Computed values

compound; space group; method; remark; result
CuAu2F8; P-1; HSE06; -; theoretical monolayer bandgap E_g 3.82 eV
Nd2(C3H2O6)3·6H2O; R32; HSE06; 4f levels left out; theoretical monolayer bandgap E_g 5.90 eV
AuSe; C2/m; r2SCAN+rVV10; -; "theoretical monolayer bandgap E_g 1.37 eV; theoretical smallest direct gap of the isolated layer 1.83 eV; theoretical energy gap of an isolated layer including spin–orbit effects 1.19 eV"
nickel cobalt oxide (NiCo2O6); Cmce; HSE06; -; theoretical monolayer bandgap E_g 2.54 eV
V(CO3)2; P-1; HSE06; -; theoretical monolayer bandgap E_g 2.76 eV
Bi2MgF12; P-1; HSE06; -; theoretical monolayer bandgap E_g 4.94 eV
TiTeSe; C2/m; r2SCAN+rVV10; -; theoretical monolayer bandgap E_g 0.00 eV
calcium gold tin sulfide (CaAu2SnS4); I222; r2SCAN+rVV10; -; "theoretical monolayer bandgap E_g 2.84 eV; theoretical smallest direct gap of the isolated layer 2.85 eV; theoretical energy gap of an isolated layer including spin–orbit effects 2.64 eV"
C16H14CuO6; P21/c; HSE06; -; theoretical monolayer bandgap E_g 3.51 eV
PuBr2F; P6_3/mmc; HSE06; -; theoretical monolayer bandgap E_g 3.30 eV
BiSn3Se6; P21/m; r2SCAN+rVV10; -; theoretical monolayer bandgap E_g 0.00 eV
C4H8AgNO2S; P2_12_12_1; HSE06; -; theoretical monolayer bandgap E_g 4.62 eV